Simulation summary

Pt6SnPb (Fm-3m, no. 225), periodic 1/1 multilayer by r²SCAN => density of states within about 0.4 eV of the Fermi level 0.318 states/eV per atom
In2AlGaN2As2 (Pm, no. 6), periodic 1/1 multilayer by r²SCAN => density of states within about 0.4 eV of the Fermi level 0.083 states/eV per atom
W2Pt2AlCu (P4mm, no. 99), periodic 1/1 multilayer by LDA => density of states within about 0.4 eV of the Fermi level 0.577 states/eV per atom
MgCo2In (P4/mmm) by GGA-PBEsol => density of states within about 0.4 eV of the Fermi level 1.345 states/eV per atom
ZrTaSiGe3 (Pmm2), 2 + 2 superlattice by HISS => density of states within about 0.4 eV of the Fermi level 0.349 states/eV per atom
WIr2Ga (P4/mmm, no. 123) by r²SCAN => density of states within about 0.4 eV of the Fermi level 0.348 states/eV per atom
Zr6SnPb (P-6m2), 1 + 1 superlattice by optB88-vdW => density of states within about 0.4 eV of the Fermi level 1.020 states/eV per atom
TiMnCo4Sn2 (P4/mmm, no. 123), periodic 1/1 multilayer by SOGGA => density of states within about 0.4 eV of the Fermi level 0.518 states/eV per atom, spin polarisation near the Fermi level 25.37 %, largest spin moment on one atom 3.264 μB
tetragonal Mo2B (I4/mcm) by rMGGAC => density of states within about 0.4 eV of the Fermi level 0.597 states/eV per atom
Ti2FeCoNi2GaAl (Pmm2, no. 25), periodic 1/1 multilayer by GGA-PBEsol => density of states within about 0.4 eV of the Fermi level 0.780 states/eV per atom, spin polarisation near the Fermi level 8.74 %, largest spin moment on one atom 0.668 μB
PtPdGe (P4/nmm, no. 129) by SCAN => density of states within about 0.4 eV of the Fermi level 0.185 states/eV per atom
Sr2Al2Sn3 (C2/m, no. 12) by rMS-RPBEl => density of states within about 0.4 eV of the Fermi level 0.409 states/eV per atom
Mg2CoZn3 (R-3m) by optPBE-vdW => density of states within about 0.4 eV of the Fermi level 0.471 states/eV per atom
CdHgSeS (R3m, no. 160), periodic 1/1 multilayer by HSE => density of states within about 0.4 eV of the Fermi level 0.288 states/eV per atom, highest zone-centre vibration of the computed cell 208.4 cm⁻¹
V2Cr2GaSnC2 (P3m1, no. 156), periodic 1/1 multilayer by GGA-PBEsol => density of states within about 0.4 eV of the Fermi level 0.845 states/eV per atom, spin polarisation near the Fermi level 1.44 %, largest spin moment on one atom 0.310 μB
HfZrTiRuN4 (P2/m, no. 10), periodic 1/1 multilayer by r²SCAN => density of states within about 0.4 eV of the Fermi level 0.567 states/eV per atom
Ga2AsSb (R-3m, no. 166) by HSE => density of states within about 0.4 eV of the Fermi level 0.376 states/eV per atom
ZrTiGe4 (Amm2, no. 38) by r²SCAN => density of states within about 0.4 eV of the Fermi level 0.327 states/eV per atom
Mg2PdCu3 (R-3m, no. 166) by LDA => density of states within about 0.4 eV of the Fermi level 0.330 states/eV per atom
Ti2CdAu (P21/m), 2 + 2 superlattice by GGA-PBEsol (remark: doubtful: the average over energy may be far from the value at the Fermi level itself, and can even change the other way) => density of states within about 0.4 eV of the Fermi level 0.814 states/eV per atom
Nb2MoRu4Ag (P4/mmm, no. 123) by LDA => density of states within about 0.4 eV of the Fermi level 0.827 states/eV per atom
NbSiAs (P4/nmm, no. 129) by SCAN => density of states within about 0.4 eV of the Fermi level 0.214 states/eV per atom
CuAl5 (P4/mmm) by v2-sregTM => density of states within about 0.4 eV of the Fermi level 0.366 states/eV per atom
ZrTaC2 (R-3m), 1 + 1 superlattice by LDA => density of states within about 0.4 eV of the Fermi level 0.273 states/eV per atom
FePd2Cu (P4/mmm) by GGA-PBEsol => density of states within about 0.4 eV of the Fermi level 0.721 states/eV per atom, spin polarisation near the Fermi level -43.82 %, largest spin moment on one atom 2.935 μB, magnetocrystalline anisotropy (positive for an easy axis) 0.024 meV/atom, magnetocrystalline anisotropy per volume (positive for an easy axis) 0.292 MJ/m³, orbital moment of the most magnetic element 0.069 μB
TiCd (P4/nmm, no. 129) by rMS-RPBEl => density of states within about 0.4 eV of the Fermi level 0.681 states/eV per atom
CdHgTe2 (P4/mmm), 3 + 3 superlattice by HSE => density of states within about 0.4 eV of the Fermi level 0.397 states/eV per atom
SrPd2Ga (Pmmn, no. 59) by GGA-PBEsol => density of states within about 0.4 eV of the Fermi level 0.348 states/eV per atom
VPdIr2Pt2 (C2/m, no. 12), periodic 1/1 multilayer by r²SCAN => density of states within about 0.4 eV of the Fermi level 1.146 states/eV per atom
Mg2RuIrZn2 (Cm), 2 + 2 superlattice by r²SCAN => density of states within about 0.4 eV of the Fermi level 0.431 states/eV per atom, spin polarisation near the Fermi level -21.55 %, largest spin moment on one atom 0.784 μB
MgTaPt2 (P4/mmm, no. 123) by GGA-PBEsol => density of states within about 0.4 eV of the Fermi level 0.422 states/eV per atom, shear modulus (Hill average) 95.90 GPa, Young's modulus (Hill average) 244.2 GPa, elastic constant C11 343.1 GPa, elastic constant C12 82.64 GPa, elastic constant C13 130.5 GPa
NaPoSe2 (I4_1/amd, no. 141) by GGA-PBEsol => density of states within about 0.4 eV of the Fermi level 0.220 states/eV per atom